{"formula": "tetragonal SnAlV4", "sg": "I422, tetragonal", "xc": "HSE06 hybrid DFT", "remark": "without LO-TO splitting", "highest phonon wavenumber at q = 0 (without LO–TO splitting) [cm-1]": 455}
{"formula": "hexagonal Ru3Ge", "sg": "P63/mmc, hexagonal", "xc": "r²SCAN+rVV10", "electronic DOS in a window of about ±0.2 eV centered on the Fermi energy [states/eV per atom]": 1.425}
{"formula": "TaMo2", "sg": "Fd-3m", "xc": "r2SCAN meta-GGA", "E_form [eV atom⁻¹]": 0.0}
{"formula": "cubic HgRbBr3", "sg": "Pm-3m, cubic", "xc": "optB88-vdW", "electronic DOS in a window of about ±0.2 eV centered on the Fermi energy [states/eV per atom]": 0.163, "Hill shear modulus [GPa]": 10.71, "Young's modulus (Voigt–Reuss–Hill average) [GPa]": 28.81, "elastic constant C11 [GPa]": 56.56, "elastic constant C12 [GPa]": 18.18, "elastic constant C44 [GPa]": 7.10}
{"formula": "monoclinic ordered GaP0.6As0.4", "sg": "C2, monoclinic", "case": "-3% (010) biaxial strain", "xc": "r2SCAN meta-GGA", "maximum distance from P to its first-shell neighbors [angstrom]": 2.345, "(010) out-of-plane strain [%]": 2.490}
{"formula": "rhombohedral CrP2Se6", "sg": "R3, rhombohedral", "case": "(0001) biaxial strain, ε_∥ = +3%, ε_⊥ = 0", "xc": "r²SCAN+rVV10", "electronic DOS in a window of about ±0.2 eV centered on the Fermi energy [states/eV per atom]": 0.486, "spin polarisation in the vicinity of the Fermi level [%]": 90.40, "largest atomic spin magnetic moment [μ_B]": 2.940, "strain-induced change in total energy [meV per atom]": 11.49, "average of the two in-plane principal stresses (tension taken as positive) [GPa]": 2.374}
{"formula": "monoclinic ordered HfSe0.5Te0.25S1.25", "sg": "Cm, monoclinic", "xc": "SCAN+rVV10", "remark": "doubtful", "hole effective mass (harmonic mean over directions) [m0]": 0.306}
{"formula": "hexagonal FeSi2", "sg": "P6/mmm, hexagonal", "xc": "DFT (PBEsol)", "magnetic moment per atom [μ_B/atom]": 0.8}
{"formula": "K2Hf2O5", "sg": "C2/m", "xc": "HSE06 hybrid DFT", "computed direct gap E_g,dir [eV]": 5.171, "median energy of optical excitations [eV]": 10.78}
{"formula": "NdBiTe", "sg": "P4/nmm", "xc": "PET-OMat-S (machine-learned potential)", "lowest optical phonon frequency at Γ (imaginary shown as negative) [cm-1]": 42.58}
{"formula": "Fe2Co9Pd", "sg": "P3m1", "case": "+1% uniaxial strain along [0001]", "xc": "DFT (PBEsol)", "magnetic moment per atom [μ_B/atom]": 1.6}
{"formula": "trigonal MoNaRbF6", "sg": "P312, trigonal", "xc": "DFT (PBEsol)", "remark": "without LO-TO splitting", "highest phonon wavenumber at q = 0 (without LO–TO splitting) [cm-1]": 583}
{"formula": "monoclinic ordered Sn0.5Ge0.5Se0.25Te0.75", "sg": "Pm, monoclinic", "case": "uniaxial strain ∥ [010]: -0.8%", "xc": "r²SCAN+rVV10", "mean atomic volume [Å³/atom]": 29}
{"formula": "hexagonal BiTh", "sg": "P63/mmc, hexagonal", "xc": "DFT-LDA", "remark": "doubtful: it includes the strain energy of another functional's geometry", "energy per atom referenced to the CsCl-type structure [meV per atom]": 105.8}
{"formula": "G-phase Al12Mn", "case": "+0.75% (001) biaxial strain", "xc": "DFT-LDA", "electronic DOS in a window of about ±0.4 eV centered on the Fermi energy [states/eV per atom]": 0.304}
{"formula": "tetragonal Al2Nb5Ti", "sg": "P-4m2, tetragonal", "xc": "HSE06 hybrid DFT", "mean atomic volume [Å³/atom]": 17}
{"formula": "monoclinic PtTaS4", "sg": "P2/m, monoclinic", "case": "2 GPa", "xc": "HSE06+D3(BJ)", "computed bandgap energy [eV]": 0.0}
{"formula": "In3Se", "sg": "R-3m", "xc": "DFT-LDA", "electronic DOS in a window of about ±0.2 eV centered on the Fermi energy [states/eV per atom]": 0.394, "average band velocity magnitude at E_F [10⁵ m/s]": 9.012}
{"formula": "HgCd4S2Te3", "sg": "R3m", "xc": "WC", "computed bandgap energy [eV]": 0.0}
{"formula": "tetragonal NiPdCo2Fe4", "sg": "P4mm, tetragonal", "case": "2 GPa", "xc": "DFT (PBEsol)", "magnetic moment per atom [μ_B/atom]": 1.9}
{"formula": "rhombohedral TlZnN3O6", "sg": "R3, rhombohedral", "xc": "DFT (PBEsol)", "mean atomic volume [Å³/atom]": 12}
{"formula": "monoclinic Cr2Mg2O7", "sg": "C2/m, monoclinic", "case": "UUD spin structure", "xc": "HSE06 hybrid DFT", "magnetic moment per atom [μ_B/atom]": 0.1}
{"formula": "triclinic C4Br4S3", "sg": "P-1, triclinic", "xc": "PBEsol+D3(BJ)", "E_form [eV atom⁻¹]": 0.0}
{"formula": "monoclinic Al3BNP3", "sg": "Cm, monoclinic", "xc": "r2SCAN meta-GGA", "a [angstrom]": 11.68, "b lattice parameter [angstrom]": 3.503, "lattice parameter c [angstrom]": 6.172, "density [g/cm^3]": 2.646, "⟨d_NN⟩ [angstrom]": 1.986, "β (conventional cell) [°]": 99.04}